Simulation summary

Crystal & Symmetry & Theory & Result \\
\hline
Ca$_3$ZnCoO$_6$ & C2/c & r²SCAN+U & occupation n_3d per Zn atom 9.9; VBM-referenced center of mass of the occupied Zn 3d partial DOS -4.68 eV; occupation n_3d per Co atom 6.9; VBM-referenced center of mass of the occupied Co 3d partial DOS -3.53 eV; occupation n_2p per O atom 5.2; VBM-referenced center of mass of the occupied O 2p partial DOS -2.20 eV \\
KCr$_2$Cl$_6$ & P-31m & r²SCAN+U+rVV10 & electron band mass 11.00 m_e \\
Sr$_4$Ag$_3$Al & Pmm2 & r2SCAN & occupation n_4d per Ag atom 9.9; centroid of the occupied Ag 4d PDOS (E$_F$ = 0) -5.06 eV; occupation n_3p per Al atom 3.1; centroid of the occupied Al 3p PDOS (E$_F$ = 0) -1.34 eV \\
Nb$_2$PtSe$_4$S$_2$ & C2/m & r²SCAN+rVV10 & Pt 5d partial density of states at the Fermi level per eV per Pt atom 0.12; Nb 4d partial density of states at the Fermi level per eV per Nb atom 0.32; Se 4p partial density of states at the Fermi level per eV per Se atom 0.075; S 3p partial density of states at the Fermi level per eV per S atom 0.063 \\
Pd$_5$Pt$_2$Cu & Immm & r2SCAN & density of states at the Fermi level 1.54 per eV per atom \\
alpha-Bi$_2$Sn$_2$O$_7$ & Cc & r2SCAN & electron effective mass m$_n$* (density of states) 0.43 m_e; effective density of states for electrons at room temperature 7.1e+18 cm^-3; ΔE to next CB 0.36 eV; m$_h$ 13 m_e; hole DOS effective mass 13 m_e; hole effective density of states (Nv) at room temperature 1.2e+21 cm^-3 \\
NaPuAs$_2$O$_7$ & P1 & r²SCAN+U & formation energy per atom -2.03 eV/atom \\
TlPuV$_2$O$_8$ & C2/m & r2SCAN & hole effective density of states (Nv) at room temperature 2e+20 cm^-3; E(VB) − E(VB−1) in the spin channel of the valence-band maximum 0.07 eV; depth of the opposite-spin valence-band top below the VBM 0.59 eV \\